Computed values

formula, symmetry, system, theory, remark, result, experiment
C14 HfOs2, -, "(10-10)-oriented surface, film thickness 4.5 Å", PET-OMat-S (machine-learned potential), -, surface energy σ 2.68 J/m^2, -
CoNiSi2, Pmn21, "(010)-oriented surface, film thickness 15.5 Å", DFT (PBEsol), -, mean nearest-neighbour (NN) spacing 2.254 Å; extent of the slab's atomic coordinates along the surface normal 14.62 Å; shortest nearest-neighbor distance 2.243 Å, -
N4Na2PSb, I-4, -, PET-MAD-S 1.6 (machine-learned potential), -, G_Hill 52.75 GPa; modulus of elasticity (Hill average) 132.4 GPa; highest zone-center phonon frequency of the computed cell 919.6 1/cm; excess enthalpy over a mechanical mixture of I-42d NaPN2 and I-42d NaSbN2 20.68 meV per atom; Hill-averaged Poisson ratio 0.255; longitudinal wave speed c_L in a polycrystal 6.288 km s⁻¹, -
matlockite-type ClOSm, -, "(100)-oriented surface, film thickness 3.9 Å", r2SCAN meta-GGA, "doubtful: differences from other cells or methods may come from unequal k-meshes, smearings or other settings", highest spin magnetic moment among all atomic sites 4.903 μ_B, -
As5Ga2In3, Cm, "neutral In antisite on the As site (InAs) (site 5 of 5), 30-atom supercell, referenced to the pure elements", DFT-LDA, doubtful: it includes the strain energy of another functional's geometry, formation energy 1.64 eV, -
Ge2O8SiSn, C2, -, DFT (PBEsol), -, mean high-frequency relative permittivity 2.966; zero-frequency electronic refractive index (directional average) 1.722, -
RbBi2, Fd-3m, "potassium-for-rubidium substitution, 1 out of 8", PET-OMat-S (machine-learned potential), -, ΔE_sub -0.06 eV, -
B20 FeSi, -, "(001)-oriented surface, film thickness 6.6 Å", HSE06 hybrid DFT, -, calculated band gap E_g 0.00 eV, "bulk FeSi (B20, P213): band gap = 0.06 eV (approximate value)"
Ir2Ni3PdSi3, Amm2, -, r²SCAN+rVV10, -, DOS within ~0.4 eV of E_F 0.447 states/eV per atom, -
Mo4TaTiW2, R-3m, "Mn atom occupying a Ti lattice site (MnTi), 1 out of 4", DFT-LDA, "doubtful: the k-mesh, or the interpolation on it, may be too coarse", DOS within ~0.4 eV of E_F 0.599 states/eV per atom, -
MgCd2Zn2Te5, Cm, "neutral Te vacancy (next to 1 Mg and 3 Zn), 30-atom cell, from the pure elements", r²SCAN+rVV10, -, formation energy 3.65 eV, -
WSeTe, P-6m2, "Bi substituting for Se, 1 in 8", PBE+D3(BJ), -, ΔE_sub 2.21 eV, -
ramsdellite MnO2, Pnma, "(001)-oriented surface, film thickness 4.6 Å", DFT (PBE), not the ground state, surface energy σ 0.61 J/m^2, -
N2TaV, Imm2, "(100)-oriented surface, film thickness 5.7 Å", DFT (PBE), -, electron work function 3.82 eV, -
Ag2AlGaTe4, I-4, -, PET-OMAD-S (machine-learned potential), -, cell volume per atom 30.0 Å^3/atom, -
Ge2Si, P3m1, "neutral missing Ge atom (VGe) (site 7 of 8), 36-atom supercell", DFT (PBEsol), -, calculated gap between the highest occupied and lowest unoccupied levels 0.000 eV, -
CsGeI3, R3m, -, WC, -, calculated band gap E_g 0.94 eV, band gap = 1.63 eV
WReO6, P4/mmm, -, DFT (PBE), doubtful, DOS within ~0.4 eV of E_F 0.175 states/eV per atom, -
Li3Mg2, C2/m, "(100)-oriented surface, film thickness 7.2 Å", PBE+D3(BJ), -, electron work function 3.40 eV, -
InPdSn, P3m1, "(11-20)-oriented surface, film thickness 8.6 Å", revPBE, -, electron work function 3.95 eV, -
AgBiOTe, P4/nmm, "(100)-oriented surface, film thickness 4.1 Å", SevenNet-l3i5 (machine-learned potential), -, surface energy σ 0.31 J/m^2, -
CGe3SiSn3, R3m, -, DFT (PBE), -, cell volume per atom 23.9 Å^3/atom, -
Bi3SbTe6, Cm, "nanosheet, 1L", PBEsol+D3, -, effective mass of electrons 0.09 m_0, -
LiSbTe2, P-3m1, -, r²SCAN+rVV10, -, calculated band gap E_g 0.83 eV, -